First-principles data

ωB97M-V//r2SCAN+rVV10 run on clean wurtzite ZnO(10-10) surface, reaction AlMe3 → AlMe2* + Me* (dissociative adsorption), 1.34 nm² simulation cell (remark: not checked against measurements) finished: adsorption energy before reaction (negative if bound) = -2.49 eV, E(product) − E(separated reactants) = -1.18 eV, energy of the product at the best site found, relative to the separated reactants = -2.87 eV
HSE06 hybrid DFT run on monoclinic ZrO2 (P2_1/c), (Ga_{Zr} + Si_{Zr}) complex, charge 0, spin 1/2, about C1 symmetry, nucleus: Zr with 7 O at 2.04 to 2.36 Å, 2.16 Å from the atom with the most spin (remark: a lower, rearranged state exists) finished: quadrupole interaction constant eQV_zz/h for zirconium-91 = 30.0 MHz, electric field gradient asymmetry parameter = 0.79, ∫(ρ↑ − ρ↓) dV over the atom's Voronoi cell = -0.005 electrons, s-orbital spin population in the atom's PAW sphere = -0.001 electrons, atomic d spin population ρd (PAW sphere) = -0.004 electrons
r2SCAN on HSE06 geometries run on rutile TiO2 (P4_2/mnm), Pt_{Ti}, charge -1, spin 1/2, about D2h symmetry, nucleus: O with 3 Ti at 1.95 Å, 4.55 Å from the atom with the most spin, mean of 2 alike (remark: in a test radical the isotropic part was over 25% off the all-electron value) finished: isotropic hyperfine interaction with the oxygen-17 nucleus = -1.77 MHz, ¹⁷O dipolar hyperfine coupling T (A∥ = a_iso + 2T) = -1.20 MHz
HSE06 ΔSCF on r2SCAN+rVV10 geometries run on aminated m-HfO2(001) surface with bridging NH2 and bridging OH coverages of 3.8 and 3.8 nm⁻², respectively, O atom (bonded to C, and to Hf of the surface; accepting an H bond from N) of intact adsorbed HCOOH, at a coverage of 0.95/nm² (remark: not checked against measurements; the surface is metastable, as it has a lower form; at best metastable, as a reacted form is lower; less sure, as electrons probably drifted into a level that the hole pulls down) finished: O 1s BE shift (reference: O attached to C in HCOOH vapor) = -1.09 eV
RPBE on rescaled rev-vdW-DF2 geometries run on outward diffusion of N at the Al/Ru-terminated RuAl(110) surface, the most weakly bound atom of an adsorbed layer of 5.3 N atoms/nm² (4 per cell), with the others left on the surface, from its most stable site 2.15 to 4.3 Å deep to that up to 2.15 Å deep (remark: not checked against measurements) finished: overall energy barrier without zero-point correction = 1.79 eV
rev-vdW-DF2 run on SiH3F adsorbed on Si-terminated ZrSi2(021) (axes c < a < b) (remark: this method missed its lab check) finished: adsorption energy (negative values indicate binding) = -0.49 eV, E_f [HF(g)/SiH4(g)/H2(g) reference] = -1.59 eV
r2SCAN ΔSCF on r2SCAN+rVV10 geometries run on pristine GaN (10-10) facet, N atom (in C4H13N2Si; bonded to 2 C and Si) of reacted SiH(NMe2)3 (split into C4H13N2Si (on Ga and N) and C2H6N (on Ga)), at a coverage of 1.01/nm² (remark: its lab check passed, but had no case like this; other products may be lower) finished: N 1s BE (vs. E_vac of the adsorbate-free surface, one-point calibration to experiment) = 403.70 eV, N 1s BE shift from the substrate signal = 1.91 eV, N 1s XPS shift due to initial-state effects, measured from the substrate's own peak = 0.42 eV, final-state component of the N 1s CLS (referenced to the substrate line) = 1.49 eV
ωB97M-V//r2SCAN+rVV10 run on Mo(CO)6 on fluorinated cubic bixbyite In2O3(111) with F_br at 3.4 nm⁻², adsorbed without dissociation, 0.56/nm² (remark: not checked against measurements) finished: E_ads (negative for stable adsorption) = -0.73 eV
harmonic transition-state theory on RPBE//rev-vdW-DF2 run on the reaction RhH(PF3)4* → Rh(PF3)4* + H* on Rh(111) precovered with 7.6 H per nm², 1.57 nm² cell (remark: may be too fast, as any rise to the separated fragments isn't counted; the reactant is unbound in this method, so this means little) finished: log10 of the forward rate coefficient in s⁻¹ at 200 °C = 10.8, log10 of the forward rate coefficient in s⁻¹ at 300 °C = 11.2, log10 of the forward rate coefficient in s⁻¹ at 400 °C = 11.5
r2SCAN molecular dynamics run on Si(111), with one H on each top Si atom, then modified (added HCl: 5.2 per nm²), recoil ejection of H from the surface, kick along the outward normal to the H atom, which has 1 H-Si bond to the surface and lies 2.27 Å below the highest atom, 1.15 nm² cell at 0 K, one trajectory after a recoil of 4.203 eV finished: out-of-plane kinetic energy of the hydrogen atom at 39.58 fs = 0.15 eV, out-of-plane kinetic energy of the hydrogen atom at 48.86 fs = 0.17 eV
LC-ωPBE-D3(BJ)/SMD//B3LYP-D4 run on the aqueous cleavage of the Si-O bond of Si(OH)F2-OSiH3 (a cluster model of SiO2) by HF, 4 further explicit waters, etchant at 1 mol/L, associative path (remark: this method missed its lab check) finished: Gibbs free energy barrier at 25 °C (largest rise from the reactants or any preceding minimum) = 42.7 kJ/mol, log10(k_Eyring/s⁻¹) per bond at 25 °C with 1 mol/L etchant = 5.3
r2SCAN+rVV10//rev-vdW-DF2 run on reaction cyclo[C(CH)CHCHCHCH]* → cyclo[CCHCHCHCH]* + CH* on Si-terminated HfSi(210) (axes b < c < a) (remark: not checked against measurements) finished: ΔE_rxn (species adsorbed separately) = -0.37 eV
optB88-vdW//rev-vdW-DF2 run on reaction SiCl* → Cl* + Si* on Ni-terminated δ-Ni2Si(100) (axes b < a < c) precovered with 3.8 SiCl per nm², periodic surface cell of 1.05 square nanometres (remark: the same calculation in rev-vdW-DF2 missed its lab check on clean surfaces' barriers) finished: Ea from the adsorbed reactant = 0.64 eV, activation barrier for the back reaction starting from separately adsorbed products = 0.48 eV
DFT (PBEsol) run on AlN(10-10), with one OH on each top Al and one H on each top N, band of the O-H stretch of OH bonded to Al (one mode per cell) at the reacting site after the step O-H* + HfCl4 → O-HfCl3* + HCl, 0.9 nm² cell (remark: not checked against measurements; the product may have lower forms) finished: IR intensity per cell with the field normal to the surface = 24 km/mol
r2SCAN+rVV10 run on θ-TaN(0001) terminated by a full layer of NH at the sites of the next N layer, reaction N-H* + SiMe3(NMe2) → N-SiMe3* + HNMe2 (first ligand exchange), 0.89 nm² simulation cell (remark: its electronic state is in doubt) finished: zero-point energy correction to the activation energy from the adsorbed state = 0.00 eV, difference in zero-point energy between the transition state and the separated reactants = 0.01 eV, ZPE(adsorbed state before reaction) − ZPE(separated reactants) = 0.01 eV, ΔZPE of reaction (separated reactants → separated products) = 0.04 eV
LAK on r2SCAN geometries run on a-Ga-Zn-O (cation ratio Ga:Zn = 2:1), O atom (bonded to 2 Ga and 1 Zn; 3.99 Å from the defect) at interstitial H (charge -1; as a hydroxyl; nearest metals Ga at 2.4 Å, Zn at 2.6 Å, Zn at 2.7 Å, Zn at 3.1 Å and Ga at 3.2 Å) (remark: such values missed their lab check; a learned potential made the glass; metals trap two of the electrons) finished: nuclear quadrupole coupling constant C_Q of ¹⁷O = 4.27 MHz
DFT (PBEsol) run on diffusion of the pair of substitutional In and a vacancy on Al sites along the Σ5 (310)[001] symmetric tilt grain boundary in L12 Al3Sc (remark: not checked against measurements) finished: defect formation energy at the boundary minus that of the same defect in bulk Al3Sc = -1.32 eV
r2SCAN meta-GGA run on O vacancy with added H near the HfO2/Ge(001) interface, 0.4 Å into amorphous HfO2 from interface 1, the upper Ge(001) face against HfO2 (remark: one site in one model; includes a wider rearrangement of the stack; not checked against measurements) finished: E_bind(H) referenced to H interstitial 1.4 Å deep in a-HfO2, EF = EV of Ge, positive for binding = 0.12 eV
LAK on r2SCAN geometries run on non-crystalline In–Ga–Zn oxide with [In]:[Ga]:[Zn] = 3:1:2, O atom (bonded to 2 In and 2 Zn; 3.49 Å from the defect) at interstitial H (charge +1; as a hydroxyl; nearest metals Zn at 2.3 Å, Zn at 2.5 Å, Zn at 2.8 Å, Ga at 3.1 Å and Zn at 3.1 Å) (remark: such values missed their lab check; a learned potential made the glass) finished: nuclear quadrupole coupling constant C_Q of ¹⁷O = -1.83 MHz
LAK on r2SCAN geometries run on non-crystalline In–Ga–Zn oxide with [In]:[Ga]:[Zn] = 2:3:1, O atom (bonded to 3 In; 3.52 Å from the defect) at an O vacancy (charge 0; the missing O was bonded to 2 In and 2 Ga; nearest metals Ga at 1.6 Å, In at 1.8 Å, In at 2.5 Å, Ga at 2.8 Å and Zn at 2.9 Å) (remark: such values missed their lab check; a learned potential made the glass) finished: nuclear quadrupole coupling constant C_Q of ¹⁷O = 5.51 MHz
LAK on r2SCAN geometries run on GaSb (F-43m) with Zn on 1.56% of the Ga sites (2.7×10²⁰ cm⁻³), periodic array of neutral dopants, at the undoped r2SCAN+rVV10 lattice, no spin-orbit coupling (remark: not checked against measurements) finished: energy difference between the valence band edge and the Fermi level (Ev − EF) = 0.162 eV, depth of the Fermi level below the CBM = 0.910 eV
HISS run on O_3≡Si• defect near the SiO2/Si(001) interface (model 3), 3.6 Å into the amorphous SiO2 from interface 2, total charge 0, reaction: Si-H + NH3 → Si-NH2 + H2 (remark: one path at one site in one model; an end point may not be fully relaxed; the reactants have a lower arrangement; not checked against measurements) finished: forward energy barrier = 1.57 eV
HSE06 on r2SCAN geometries run on a-Ga-Zn-O (cation ratio Ga:Zn = 5:1), Ga atom (bonded to 4 O; 3.39 Å from the defect) at interstitial H (charge -1; as H on metal; nearest metals Ga at 1.5 Å, Ga at 2.7 Å, Ga at 2.8 Å, Ga at 3.2 Å and Zn at 3.4 Å) (remark: such values missed their lab check; a learned potential made the glass; usually not the lowest form at this charge) finished: nuclear quadrupole coupling constant C_Q of ⁷¹Ga = 16.5 MHz
PBEsol ΔSCF on r2SCAN geometries run on 4H-SiC (P63mc), Mg on Si's site next to P on C's site, 4H polytype, charge -1, on the C site with 4 Si at 1.89 Å and the Si site with 4 C at 1.88 to 1.89 Å, atom: P with 3 Si at 2.12 to 2.13 Å and 1 Mg at 2.32 Å, part of the defect (remark: such values missed their lab check, which had only other elements) finished: ΔEB(P 2p) relative to P_Si (q = +1) = -4.30 eV
r2SCAN ΔSCF on HSE06 geometries run on Si3N4 on the polar planes of GaN, Si atom (bonded to 3 N at 1.73 to 1.77 Å and 1 Si at 2.63 Å; 1.3 Å from the defect's centre; 3.3 Å into the amorphous Si3N4 from the interface at the N face (000-1) of GaN) at an N vacancy (charge -1; 4.0 Å into the amorphous Si3N4 from the interface at the N face (000-1) of GaN) in a stack (remark: atoms' shifts narrowly missed their lab check; one small model of the interface; a bond of the stack has broken; the frozen core made Si's shifts 12% too large in test molecules) finished: Si 2p CLS vs. the same atom with the defect absent = -0.66 eV
HSE06 ΔSCF run on HfO2 layer on the (0001) surface of GaN, Hf atom (bonded to 5 O at 1.90 to 2.23 Å and 1 Ga at 2.96 Å; 1.9 Å from the defect's centre; 1.9 Å into the amorphous HfO2 from the interface at the Ga face (0001) of GaN) at an O vacancy (charge 0; 2.5 Å into the amorphous HfO2 from the interface at the Ga face (0001) of GaN) in a stack (remark: atoms' shifts narrowly missed their lab check; one small model of the interface; atoms move off their sites; the frozen core made Hf's shifts 21% too large in test molecules) finished: hafnium 4f binding energy minus its average over the interior of the amorphous HfO2 lacking the defect = -0.43 eV
binary-encounter-Bethe (BEB) theory on G0W0 levels//ωB97X-D3(BJ) run on gaseous CuHF, name: fluorohydridocopper (remark: not checked against measurements) finished: total electron ionization cross section at 15 eV = 0.349 Å², total electron ionization cross section at 20 eV = 1.32 Å², total electron ionization cross section at 30 eV = 2.76 Å², total electron ionization cross section at 50 eV = 4.17 Å², total electron ionization cross section at 70 eV = 4.73 Å², total electron ionization cross section at 100 eV = 5.01 Å²
rev-vdW-DF2 run on bare Pt(111), ordered monolayer of the carboxylic acid C12H24O3 (R-COOH → RCOO* + ½ H2, R = 11-hydroxyundecyl), 5 molecules per nm², 1 per cell (remark: this kind of calculation missed its lab check; such changes were mostly too negative) finished: work function difference (coated minus uncoated) = -2.93 eV
PBEsol on r2SCAN geometries run on TiC (Fm-3m), La diffusing by the vacancy mechanism, substitutional on the Ti site, paired with V_Ti (remark: not checked against measurements) finished: solute–vacancy binding enthalpy at 0 K (positive when the pair is bound) = 3.43 eV
r2SCAN+rVV10 run on bare (111)-oriented copper surface, surface Cu atom (bonded to H and 9 Cu, and to Si of the adsorbate; 0.1 Å above the adsorbate-free surface's top heavy atom) beside the adsorbed product of the step SiH2Cl* → SiH2* + Cl* (earlier: SiH2Cl2 dissociates at its bond to Cl), at a coverage of 1.14/nm² (remark: the product may have lower forms) finished: Cu-H bond distance = 1.72 angstrom, smallest bond length d(Cu–Cu) = 2.48 angstrom, length of the longest copper–copper bond = 2.66 angstrom, r(Cu_surf–Si_ads) = 2.33 angstrom
LAK on r2SCAN geometries run on a-In-Ga-O (cation ratio In:Ga = 1:5), Ga atom (bonded to 5 O; 2.92 Å from the defect) at interstitial H (charge -1; as H on metal; nearest metals Ga at 1.6 Å, Ga at 2.3 Å, Ga at 2.4 Å, Ga at 2.9 Å and In at 3.2 Å) (remark: such values missed their lab check; a learned potential made the glass; usually not the lowest form at this charge) finished: nuclear quadrupole coupling constant C_Q of ⁷¹Ga = 16.0 MHz
PBEsol + harmonic transition-state theory on rescaled r2SCAN geometries and vibrations run on Ta2C (P-3m1), diffusion of interstitial O, direction of highest diffusivity, in the (001) plane, exposed to O2 at 1 bar, treated as a dilute solid solution with no compound precipitation (remark: not checked against measurements; one saddle of the network is mostly a move of host atoms, with an assumed prefactor; beyond the dilute limit, so only a formal value) finished: log₁₀ of the permeability Φ (atoms m⁻¹ s⁻¹) at 100 °C = 26.5, log₁₀ of the permeability Φ (atoms m⁻¹ s⁻¹) at 400 °C = 22.5, log₁₀ of the permeability Φ (atoms m⁻¹ s⁻¹) at 800 °C = 20.7